r²SCAN+rVV10 gives hexafluoroacetylacetone (enol) adsorbed on fluorinated bixbyite Y2O3(111), with 3.1 bridging F per nm² (coverage 0.52 per nm², reacted: split into C5HO2F6 (on Y) and H (on O), 1 O-H bond opened) (remark: not checked against measurements; other products may be lower) an adsorption energy with surface reaction, referenced to the gas-phase molecule (exothermic negative) of -3.03 eV.

PBEsol at r²SCAN's lattice predicts that a pair made of Al incorporated on the La sublattice and a missing O atom in hexagonal La2O3 in P-3m1 (charge +2, at a 6-fold site of O, 4-fold site of O and a 4-fold site of O, C1 symmetry, local vibrational mode: the 3rd highest of 4, mainly a stretch of O-Al) (remark: its lab check passed, but had no case like this) has a wave number within the harmonic approximation of 601 cm^-1.

transition-state theory with Eckart tunneling on r²SCAN-D4//ωB97X-D3(BJ) gives the gas-phase abstraction Cu(P(CH3)3)(acac) + OH → Cu(CH3C(O)CHC(CH2)O)(P(CH3)3) + H2O (acac: acetylacetonate) (remark: not checked against measurements) a log10 k_HPL at 100 °C (k in cm³/molecule/s) of -9.3, a log10 k_HPL at 200 °C (k in cm³/molecule/s) of -9.7, a log10 k_HPL at 300 °C (k in cm³/molecule/s) of -10.1 and a log10 k_HPL at 400 °C (k in cm³/molecule/s) of -10.5.

HSE06-D3(BJ)//r²SCAN+rVV10 gives the reaction GeH4(g) + H* → GeH3* + H2(g) (exchange with a surface group; the molecule's H atom bonds to the surface group's H atom, and the rest of the molecule stays on the surface) at a surface N adatom on H-covered AlN(0001)-2×2 with N adatoms (1.00 nm² cell) (remark: not checked against measurements; the product isn't quite the equation's) a reaction energy from separated reactants to adsorbed products, before desorption of 2.20 eV.

r²SCAN+rVV10 gives the removal of one surface atom as SiCl3(g) on 4H-SiC(11-20), originally bare, with an adsorbed HCl density of 14.9 nm⁻² (1.07 nm² supercell) (remark: not checked against measurements; a rebuilt layer, which a real surface needn't reach; an upper bound) a ΔE_removal at the most favorable site found, with any ligands drawn from the surface of 3.20 eV.

HSE06 gives interstitial Si near the interface of SiO2 on Si(001) (model 3) (2.3 Å into amorphous SiO2 from interface 1, bonded to 2 O + 2 Si at charge +2 and to 3 Si at charge -2) (remark: one site in one model; its depth differs with its charge) a spin-only total magnetic moment of the supercell, charge state -2 of 0.00 Bohr magnetons, a Si–Si bond length, the shortest bond of the Si atom, in charge state -2 of 2.276 Å and a Q(Si) from IAO analysis, charge state -2 of -0.32 e.

r²SCAN+rVV10 gives a neutral Si atom on In's site in clean InAs(001)-β2(2×4) (2.96 nm² supercell) (remark: this method missed its lab check) an E_seg, 6th → 2nd atomic layer (4-fold site), negative if favorable of -0.10 eV, an energy change on moving the atom from the sixth atomic layer to a threefold second-layer site, negative if favourable of 0.06 eV and an energy change on moving the atom from the sixth to the fourth layer of -0.09 eV.

LAK on r²SCAN geometries predicts that a Ga atom (neighbours O at 1.85, 1.90 and 1.92 Å; H at 1.53 Å; nearest metal Zn at 2.90 Å; 1.53 Å from the defect) at an O vacancy holding two H (charge +2; as one H on metal and a hydroxyl; the missing O was bonded to 3 Ga; nearest metals Ga at 1.6 Å, Ga at 2.6 Å, Ga at 3.0 Å, Ga at 3.3 Å and Ga at 3.3 Å) in amorphous Ga-Zn oxide (Ga:Zn = 5:1) (remark: such values missed their lab check; a learned potential made the glass) has a NQCC C_Q for Ga-71 of -33.3 MHz and an electric field gradient asymmetry parameter of 0.55.